{"compound": "Ti6IrCo (100) surface", "space_group": "I4/mmm", "system": "6.4-Å-thick slab", "method": "DFT-r2SCAN", "remark": "doubtful", "mean nearest-neighbor separation [angstrom]": 2.599, "slab thickness between the outermost nuclei [angstrom]": 4.306, "shortest interatomic distance [angstrom]": 2.498}
{"compound": "rock-salt SrS", "space_group": "Fm-3m", "system": "(110) surface, 8.4 Å film", "method": "DFT-HSE06", "mean nearest-neighbor separation [angstrom]": 2.881, "slab thickness between the outermost nuclei [angstrom]": 6.307, "shortest interatomic distance [angstrom]": 2.865}
{"compound": "La2FeCoCGe2 (010) surface", "space_group": "Cm", "system": "8.0-Å-thick slab", "method": "DFT-PBEsol", "mean nearest-neighbor separation [angstrom]": 2.162, "slab thickness between the outermost nuclei [angstrom]": 6.210, "shortest interatomic distance [angstrom]": 1.718}
{"compound": "Cr4Ni (010) surface", "space_group": "Fmmm", "system": "3.9-Å-thick slab", "method": "DFT-r2SCAN", "mean nearest-neighbor separation [angstrom]": 2.277, "slab thickness between the outermost nuclei [angstrom]": 1.939, "shortest interatomic distance [angstrom]": 2.195}
{"compound": "LaZnAs2 (100) surface", "space_group": "P4/nmm", "system": "4.1-Å-thick slab", "method": "DFT-r2SCAN", "mean nearest-neighbor separation [angstrom]": 2.602, "slab thickness between the outermost nuclei [angstrom]": 2.831, "shortest interatomic distance [angstrom]": 2.455}
{"compound": "CaLaCuGa", "system": "(110) film, about 10 Å thick, with Sr for the outermost Ca", "method": "DFT-PBEsol", "mean nearest-neighbor separation [angstrom]": 2.932, "geometric thickness (center to center of the outermost atoms) [angstrom]": 8.731, "d_NN between a substituted site and the rest of the film [angstrom]": 3.149}
{"compound": "Ti3VFe4 (110) surface", "space_group": "P4/mmm", "system": "8.2-Å-thick slab", "method": "DFT-PBEsol", "mean nearest-neighbor separation [angstrom]": 2.394, "slab thickness between the outermost nuclei [angstrom]": 6.330, "shortest interatomic distance [angstrom]": 2.260}
{"compound": "Y2Sb (100) surface", "space_group": "I4/mmm", "system": "6.6-Å-thick slab", "method": "DFT-r2SCAN", "mean nearest-neighbor separation [angstrom]": 3.167, "slab thickness between the outermost nuclei [angstrom]": 5.295, "shortest interatomic distance [angstrom]": 3.103}
{"compound": "IrIn2 (101) surface", "space_group": "I4/mcm", "system": "6.4-Å-thick slab", "method": "DFT-r2SCAN", "mean nearest-neighbor separation [angstrom]": 2.678, "slab thickness between the outermost nuclei [angstrom]": 4.942, "shortest interatomic distance [angstrom]": 2.640}
{"compound": "Mg2VI6", "space_group": "P-31m", "system": "sheet, 2 layers", "method": "HSE06+D3", "mean nearest-neighbor separation [angstrom]": 2.871, "geometric thickness (center to center of the outermost atoms) [angstrom]": 10.25, "average interlayer distance d [angstrom]": 6.968}
{"compound": "MnFe3Ni (110) surface", "space_group": "I4mm", "system": "5.9-Å-thick slab", "method": "DFT-PBEsol", "remark": "doubtful", "mean nearest-neighbor separation [angstrom]": 2.362, "slab thickness between the outermost nuclei [angstrom]": 4.141, "shortest interatomic distance [angstrom]": 2.304}
{"compound": "Sc2RhPd (110) surface", "space_group": "P4/mmm", "system": "6.8-Å-thick slab", "method": "DFT-r2SCAN", "mean nearest-neighbor separation [angstrom]": 2.729, "slab thickness between the outermost nuclei [angstrom]": 4.616, "shortest interatomic distance [angstrom]": 2.635}
{"compound": "YO2 (010) surface", "space_group": "C2/m", "system": "9.3-Å-thick slab", "method": "DFT-HSE06", "mean nearest-neighbor separation [angstrom]": 1.938, "slab thickness between the outermost nuclei [angstrom]": 7.421, "shortest interatomic distance [angstrom]": 1.440}
{"compound": "Sr3PdCu", "system": "(010)-oriented slab, about 8 Å thick, orientation given in the ordered crystal's axes, with calcium in place of the outermost strontium", "method": "DFT-PBEsol", "mean nearest-neighbor separation [angstrom]": 2.744, "geometric thickness (center to center of the outermost atoms) [angstrom]": 6.012, "d_NN between a substituted site and the rest of the film [angstrom]": 2.821}
{"compound": "Ca2PF", "space_group": "Pmmn", "system": "(010) surface, 4.2 Å film", "method": "DFT-r2SCAN", "mean nearest-neighbor separation [angstrom]": 2.449, "slab thickness between the outermost nuclei [angstrom]": 2.823, "shortest interatomic distance [angstrom]": 2.232}
{"compound": "Y5Ir4Ni (101) surface", "space_group": "P4/mmm", "system": "9.8-Å-thick slab", "method": "DFT-r2SCAN", "mean nearest-neighbor separation [angstrom]": 2.746, "slab thickness between the outermost nuclei [angstrom]": 9.117, "shortest interatomic distance [angstrom]": 2.500}